Simulation summary

We ran r2SCAN meta-GGA on Al<sub>3</sub>Sc<sub>5</sub>C<sub>4</sub> (space group No. 127) and found that its mean atomic volume is 14.6 Å3/atom.